According to DD-RSH-CAM, eta-AlF3 has a calculated smallest vertical gap relative to the band gap E_g, both from DD-RSH-CAM of 0.42 eV.